{"compound": "ZrV2MnO6", "space_group": "R3, #146", "system": "Cd-on-vanadium substitution (Cd_V) (site 1 of 2), 1-in-8 replacement", "method": "MS1", "total magnetization of the cell [μ_B]": 7, "maximum spin magnetic moment on a single atom [μ_B]": 4.496}
{"compound": "Sn2CaK2S4", "space_group": "C2/m, #12", "system": "(010) facet, 6.0 Å thick film", "method": "N12-SX", "E_vac − E_CBM [eV]": 1.78}
{"compound": "Al3Ir", "space_group": "P63/mmc, #194", "system": "Li-on-Ir substitution (Li_Ir), x_Li = 5.56%", "method": "HSE06 hybrid DFT", "electronic density of states near the Fermi level (within about 0.4 eV) [states/eV per atom]": 0.168}
{"compound": "TaW2Nb", "space_group": "Immm, #71", "method": "PET-OMat-S (machine-learned potential)", "incompressibility [GPa]": 233}
{"compound": "MoNb2CN2", "space_group": "P3m1, #156", "system": "Pb-on-Nb substitution (Pb_Nb) (next to 3 C and 3 N), 1-in-8 replacement", "method": "r²SCAN-L", "electronic density of states near the Fermi level (within about 0.4 eV) [states/eV per atom]": 0.189}
{"compound": "BiPdCa", "space_group": "F-43m, #216", "system": "(110) facet, 4.7 Å thick film", "method": "r2SCAN meta-GGA", "surface energy [J m⁻²]": 0.71}
{"compound": "Al2Sc2YN5", "space_group": "C2/m, #12", "method": "DFT (PBEsol)", "cell volume per atom [Å³ per atom]": 10.8}
{"compound": "Zn3CrZr4", "space_group": "P4/mmm, #123", "system": "(110) facet, 9.3 Å thick film", "method": "HISS", "remark": "doubtful: it includes the strain energy of another functional's geometry", "surface energy [J m⁻²]": 1.25}